Computed values

- hexagonal AlN (aluminium nitride) in No. 186, wurtzite structure, in compression along [2-1-10], other stresses relaxed: DFT (r2SCAN) (remark: past the first instability in r2SCAN) bond distance r_Al–N (bond stretched most by the load, compressive strain 28%) 1.820 Å, bond distance r_Al–N (bond stretched most by the load, compressive strain 29%) 1.821 Å, bond distance r_Al–N (bond stretched most by the load, compressive strain 29.5%) 1.827 Å, bond distance r_Al–N (bond stretched most by the load, compressive strain 30%) 1.833 Å